Simulation summary

bare Pt(111) vs. a-SiO<sub>2</sub> (4.1 OH/nm²), initial uptake of MoOF4 with no inhibitor, precursor partial pressure 10 Pa
functional: transition-state theory on r2SCAN+rVV10 (no better than guessing on published processes)
remark: this method missed its lab check on sticking probabilities; first steps on ideal surfaces, not a film's selectivity; one patch of a glass that a learned potential made; the limits are for a further step that takes 1 s or no time; the slab has a lower form; this approach missed its lab check on selectivity
lower limit of the common logarithm of the Pt(111)-to-SiO<sub>2</sub> uptake-rate ratio at 250 °C: -15.2
lower limit of the common logarithm of the Pt(111)-to-SiO<sub>2</sub> uptake-rate ratio at 400 °C: -14.9
lower limit of the common logarithm of the Pt(111)-to-SiO<sub>2</sub> uptake-rate ratio at 550 °C: -14.3
upper bound on log10 of the uptake-rate ratio, Pt(111) to SiO<sub>2</sub>, at 250 °C: -5.5
upper bound on log10 of the uptake-rate ratio, Pt(111) to SiO<sub>2</sub>, at 400 °C: -4.6
upper bound on log10 of the uptake-rate ratio, Pt(111) to SiO<sub>2</sub>, at 550 °C: -3.6